Calculated properties

Crystal & Space group & System & Theory & Remark & CBM depth below vacuum [eV] & experimental value \\
\hline
rhombohedral CdHgSTe(11-20) slab & R3m, No. 160 & 8.7 Å thick film & LDA & - & 4.48 & - \\
orthorhombic As2GaIn2P(100) slab & Imm2, No. 44 & 8.4 Å thick film & PW91 & - & 4.06 & - \\
Pb3STe2 & I4/mmm & (100) surface, 4.5 Å film & PBEsol & - & 3.67 & - \\
3R-MoSSe & R3m & sheet, 1 layer & PBE+D3(BJ) & doubtful & 4.30 & - \\
zinc-blende aluminum arsenide(110) slab & - & 4.1 Å thick film & HSE06@PBE & - & 3.41 & AlAs (F-43m): electron affinity 3.5 eV (300 K) \\
orthorhombic BrIIn2(010) slab & Amm2, No. 38 & 11.6 Å thick film & r2SCAN & - & 3.52 & - \\
InGaS3 & R3c & (11-20) surface, 6.4 Å film & r2SCAN+D3(BJ)-ATM & - & 4.90 & - \\
ZrSe2 & - & sheet & PBEsol & - & 5.20 & - \\
MgZnSSe & P3m1 & (11-20) surface, 6.0 Å film & PBE0@PBE & - & 2.70 & - \\
Ga2Al2PN3 & Fmm2 & (110) surface, 4.8 Å film & PBE & - & 3.66 & - \\
In3P2As & P3m1 & (11-20) surface, 4.2 Å film & LDA & - & 3.81 & - \\
lonsdaleite silicon(11-20) slab & - & film thickness: 9.6 Å, termination: H & PBEsol & - & 3.51 & - \\